rev-vdW-DF2 predicts that Ru(acac)(CO)* → Ru(CO)* + acac* on Ru(0001) (acac: acetylacetonate) (remark: this method missed its lab check; DFT didn't follow the whole path) has an E_TS − E_IS, with the adsorbed reactant as initial state of 0.80 eV.
optB88-vdW//rev-vdW-DF2 predicts that AlF2(ads) → AlF(ads) + F(ads) on the Mo(111) surface (remark: the same calculation in rev-vdW-DF2 missed its lab check) has an E_TS − E_IS, with the adsorbed reactant as initial state of 0.71 eV.